Computed values

With r2SCAN, we obtain for Zr5Ti7O24 [P2, no. 3] a density of states effective mass for electrons of 8.7 m0, a conduction band effective density of states Nc at 300 K of 6.4e+20 per cm³, an E_CB2 − E_CB1 of 0.00 eV, a hole effective mass of 2.1 m0, a mh* (DOS) of 2.0 m0 and an effective density of states in the valence band at 300 K of 6.9e+19 per cm³.
With r²SCAN+rVV10, we obtain for RbNdSiSe4 [P21/m] a density of states effective mass for electrons of 1.8 m0, a conduction band effective density of states Nc at 300 K of 6e+19 per cm³, an E_CB2 − E_CB1 of 0.46 eV, a hole effective mass of 0.79 m0, a mh* (DOS) of 1.7 m0 and an effective density of states in the valence band at 300 K of 5.3e+19 per cm³.
Calculations on K2AgUCl8 [P2/m, no. 10] with r²SCAN+U yield a density of states effective mass for electrons of 9.4 m0, a conduction band effective density of states Nc at 300 K of 7.3e+20 per cm³, a ΔE to next CB (same spin) of 0.00 eV, an energy separation to the opposite-spin conduction band minimum of 0.48 eV, a hole effective mass of 5.7 m0 and a mh* (DOS) of 5.6 m0.
Calculations on C15H12O7 [P-1, no. 2] with r²SCAN+rVV10 yield a density of states effective mass for electrons of 4.6 m0, a conduction band effective density of states Nc at 300 K of 2.5e+20 per cm³, an E_CB2 − E_CB1 of 0.13 eV, a hole effective mass of 46 m0, a mh* (DOS) of 14 m0 and an effective density of states in the valence band at 300 K of 1.4e+21 per cm³.
Calculations on Ag3VO4 [C2/c] with r2SCAN yield a density of states effective mass for electrons of 2.6 m0, a conduction band effective density of states Nc at 300 K of 1.1e+20 per cm³, an E_CB2 − E_CB1 of 0.71 eV, a hole effective mass of 1.4 m0, a mh* (DOS) of 2.6 m0 and an effective density of states in the valence band at 300 K of 1e+20 per cm³.
Calculations on ordered Cs0.6Rb0.4Br [C2/m, no. 12] with r²SCAN+rVV10 yield a density of states effective mass for electrons of 0.38 m0, a conduction band effective density of states Nc at 300 K of 5.9e+18 per cm³, an E_CB2 − E_CB1 of 1.05 eV, a hole effective mass of 4.7 m0, a mh* (DOS) of 9.6 m0 and an effective density of states in the valence band at 300 K of 7.4e+20 per cm³.
Calculations on KCrP2S7 [C2, no. 5] with r2SCAN yield a density of states effective mass for electrons of 6.1 m0, a conduction band effective density of states Nc at 300 K of 3.8e+20 per cm³, a ΔE to next CB (same spin) of 0.08 eV, a hole effective mass of 4.3 m0, a mh* (DOS) of 3.9 m0 and an effective density of states in the valence band at 300 K of 1.9e+20 per cm³.
With r²SCAN+rVV10, we obtain for C14H14Br2O2Se [P-1, no. 2] a density of states effective mass for electrons of 7.5 m0, a conduction band effective density of states Nc at 300 K of 5.2e+20 per cm³, an E_CB2 − E_CB1 of 0.01 eV, a hole effective mass of 11 m0, a mh* (DOS) of 12 m0 and an effective density of states in the valence band at 300 K of 9.9e+20 per cm³.
With r²SCAN+rVV10, we obtain for Sr2AuAs [R-3m, no. 166] a density of states effective mass for electrons of 0.57 m0, a conduction band effective density of states Nc at 300 K of 1.1e+19 per cm³, an E_CB2 − E_CB1 of 1.29 eV, a hole effective mass of 0.90 m0, a mh* (DOS) of 1.0 m0 and an effective density of states in the valence band at 300 K of 2.6e+19 per cm³.
With r2SCAN, we obtain for BaCaBi4O8 [R3m] a density of states effective mass for electrons of 0.72 m0, a conduction band effective density of states Nc at 300 K of 1.5e+19 per cm³, an E_CB2 − E_CB1 of 0.90 eV, a hole effective mass of 2.1 m0, a mh* (DOS) of 5.4 m0 and an effective density of states in the valence band at 300 K of 3.1e+20 per cm³.
With r²SCAN+rVV10, we obtain for (NH4)2SeBr6 [Fm-3m, no. 225] a density of states effective mass for electrons of 0.85 m0, a conduction band effective density of states Nc at 300 K of 2e+19 per cm³, an E_CB2 − E_CB1 of 1.35 eV, a hole effective mass of 1.4 m0, a mh* (DOS) of 6.2 m0 and an effective density of states in the valence band at 300 K of 3.9e+20 per cm³.
With r2SCAN, we obtain for Li2HfSe2S [Immm] a density of states effective mass for electrons of 1.4 m0, a conduction band effective density of states Nc at 300 K of 4.3e+19 per cm³, an E_CB2 − E_CB1 of 0.72 eV, a hole effective mass of 0.35 m0, a mh* (DOS) of 0.50 m0 and an effective density of states in the valence band at 300 K of 8.9e+18 per cm³.
With r²SCAN+rVV10, we obtain for SrLaSe2F [P4/nmm, no. 129] a density of states effective mass for electrons of 0.89 m0, a conduction band effective density of states Nc at 300 K of 2.1e+19 per cm³, an E_CB2 − E_CB1 of 0.49 eV, a hole effective mass of 1.5 m0, a mh* (DOS) of 13 m0 and an effective density of states in the valence band at 300 K of 1.1e+21 per cm³.
Calculations on Na3AuH4 [Pmn21] with r2SCAN yield a density of states effective mass for electrons of 0.94 m0, a conduction band effective density of states Nc at 300 K of 2.3e+19 per cm³, an E_CB2 − E_CB1 of 0.44 eV, a hole effective mass of 0.86 m0, a mh* (DOS) of 1.7 m0 and an effective density of states in the valence band at 300 K of 5.4e+19 per cm³.
With r2SCAN, we obtain for Y2WO4(TeO3)2 [C2/c, no. 15] a density of states effective mass for electrons of 9.9 m0, a conduction band effective density of states Nc at 300 K of 7.8e+20 per cm³, an E_CB2 − E_CB1 of 0.00 eV, a hole effective mass of 2.2 m0, a mh* (DOS) of 4.3 m0 and an effective density of states in the valence band at 300 K of 2.2e+20 per cm³.
Calculations on Ba2CdSe3 [Pnma, no. 62] with r²SCAN+rVV10 yield a density of states effective mass for electrons of 0.28 m0, a conduction band effective density of states Nc at 300 K of 3.7e+18 per cm³, an E_CB2 − E_CB1 of 0.06 eV, a hole effective mass of 1.2 m0, a mh* (DOS) of 1.4 m0 and an effective density of states in the valence band at 300 K of 4.3e+19 per cm³.
With r²SCAN+rVV10, we obtain for LaAgTe2 [P-42_1m, no. 113] a density of states effective mass for electrons of 0.35 m0, a conduction band effective density of states Nc at 300 K of 5.3e+18 per cm³, an E_CB2 − E_CB1 of 0.30 eV, a hole effective mass of 0.55 m0, a mh* (DOS) of 0.55 m0 and an effective density of states in the valence band at 300 K of 1e+19 per cm³.
With r²SCAN+U+rVV10, we obtain for RbMnSnBr5 [C2/c, no. 15] a density of states effective mass for electrons of 1.7 m0, a conduction band effective density of states Nc at 300 K of 5.4e+19 per cm³, a ΔE to next CB (same spin) of 0.21 eV, a hole effective mass of 1.2 m0, a mh* (DOS) of 1.7 m0 and an effective density of states in the valence band at 300 K of 5.7e+19 per cm³.
Calculations on K3NaFeCl6 [C2/m] with r²SCAN+U+rVV10 yield a density of states effective mass for electrons of 10 m0, a conduction band effective density of states Nc at 300 K of 8e+20 per cm³, a ΔE to next CB (same spin) of 0.18 eV, a mh* (DOS) of 20 m0, an effective density of states in the valence band at 300 K of 2.3e+21 per cm³ and a ΔE to next VB (same spin) of 0.45 eV.
Calculations on C19H11N3 [P-1, no. 2] with r²SCAN+rVV10 yield a density of states effective mass for electrons of 12 m0, a conduction band effective density of states Nc at 300 K of 1e+21 per cm³, an E_CB2 − E_CB1 of 0.00 eV, a hole effective mass of 4.7 m0, a mh* (DOS) of 6.5 m0 and an effective density of states in the valence band at 300 K of 4.2e+20 per cm³.
With r²SCAN+rVV10, we obtain for Na2SrThS4 [P2/m, no. 10] a density of states effective mass for electrons of 1.0 m0, a conduction band effective density of states Nc at 300 K of 2.5e+19 per cm³, an E_CB2 − E_CB1 of 0.88 eV, a hole effective mass of 1.9 m0, a mh* (DOS) of 5.7 m0 and an effective density of states in the valence band at 300 K of 3.4e+20 per cm³.
With r2SCAN, we obtain for Ba3AlN3 [P63/m] a density of states effective mass for electrons of 0.32 m0, a conduction band effective density of states Nc at 300 K of 4.5e+18 per cm³, an E_CB2 − E_CB1 of 1.45 eV, a hole effective mass of 1.7 m0, a mh* (DOS) of 5.3 m0 and an effective density of states in the valence band at 300 K of 3.1e+20 per cm³.
With r2SCAN, we obtain for Sr2BN2H [Pnma] a density of states effective mass for electrons of 2.8 m0, a conduction band effective density of states Nc at 300 K of 1.2e+20 per cm³, an E_CB2 − E_CB1 of 0.00 eV, a hole effective mass of 1.5 m0, a mh* (DOS) of 1.4 m0 and an effective density of states in the valence band at 300 K of 4.3e+19 per cm³.
With r²SCAN+rVV10, we obtain for ordered Cs0.6Li0.4Br0.6Cl0.4 [I4/mmm, no. 139] a density of states effective mass for electrons of 0.40 m0, a conduction band effective density of states Nc at 300 K of 6.3e+18 per cm³, an E_CB2 − E_CB1 of 0.25 eV, a hole effective mass of 2.1 m0, a mh* (DOS) of 9.0 m0 and an effective density of states in the valence band at 300 K of 6.8e+20 per cm³.
With r²SCAN+U, we obtain for Magnéli phase V4O7 a density of states effective mass for electrons of 2.5 m0, a conduction band effective density of states Nc at 300 K of 1e+20 per cm³, a ΔE to next CB (same spin) of 0.13 eV, an energy separation to the opposite-spin conduction band minimum of 1.06 eV, a hole effective mass of 3.5 m0 and a mh* (DOS) of 2.0 m0.
With r²SCAN+U, we obtain for CaLaMnCrO6 [Pc, no. 7] a density of states effective mass for electrons of 2.1 m0, a conduction band effective density of states Nc at 300 K of 7.4e+19 per cm³, a ΔE to next CB (same spin) of 0.00 eV, an energy separation to the opposite-spin conduction band minimum of 0.69 eV, a hole effective mass of 4.4 m0 and a mh* (DOS) of 5.8 m0.
Calculations on Ca2Mg2Bi3 [C2/m, no. 12] with r²SCAN+rVV10 yield a density of states effective mass for electrons of 0.33 m0, a conduction band effective density of states Nc at 300 K of 4.9e+18 per cm³, an E_CB2 − E_CB1 of 0.66 eV, a hole effective mass of 0.34 m0, a mh* (DOS) of 0.88 m0 and an effective density of states in the valence band at 300 K of 2.1e+19 per cm³.
Calculations on Na2NpTeO7 [Ama2, no. 40] with r2SCAN yield a density of states effective mass for electrons of 19 m0, a conduction band effective density of states Nc at 300 K of 2e+21 per cm³, a ΔE to next CB (same spin) of 0.01 eV, a mh* (DOS) of 32 m0, an effective density of states in the valence band at 300 K of 4.4e+21 per cm³ and a ΔE to next VB (same spin) of 0.45 eV.
Calculations on CsMnP6O18 [P-1, no. 2] with r²SCAN+U yield a density of states effective mass for electrons of 13 m0, a conduction band effective density of states Nc at 300 K of 1.1e+21 per cm³, a ΔE to next CB (same spin) of 0.00 eV, an energy separation to the opposite-spin conduction band minimum of 0.27 eV, a hole effective mass of 44 m0 and a mh* (DOS) of 10 m0.
With r2SCAN, we obtain for beta-Si3N4 a density of states effective mass for electrons of 0.77 m0, a conduction band effective density of states Nc at 300 K of 1.7e+19 per cm³, an E_CB2 − E_CB1 of 0.20 eV, a hole effective mass of 1.1 m0, a mh* (DOS) of 1.8 m0 and an effective density of states in the valence band at 300 K of 5.8e+19 per cm³.
Calculations on CsLa3F10 [Fm-3m] with r2SCAN yield a density of states effective mass for electrons of 3.9 m0, a conduction band effective density of states Nc at 300 K of 2e+20 per cm³, an E_CB2 − E_CB1 of 0.19 eV, a hole effective mass of 8.0 m0, a mh* (DOS) of 13 m0 and an effective density of states in the valence band at 300 K of 1.2e+21 per cm³.
With r²SCAN+rVV10, we obtain for CH5N5O [Fdd2] a density of states effective mass for electrons of 9.2 m0, a conduction band effective density of states Nc at 300 K of 7e+20 per cm³, an E_CB2 − E_CB1 of 0.00 eV, a hole effective mass of 6.1 m0, a mh* (DOS) of 8.9 m0 and an effective density of states in the valence band at 300 K of 6.6e+20 per cm³.